Calculations on an O interstitial in monoclinic zirconia (P2₁/c) (charge -1, spin 1/2, about C1 symmetry, nucleus: Zr with 8 O at 2.07 to 2.36 Å, 2.21 Å from the atom with the most spin) with HSE06 (remark: this charge is never the stable one; the isotropic part lacks core polarization) yield an axial ⁹¹Zr hyperfine coupling b (A∥ = a + 2b) of 0.49 MHz.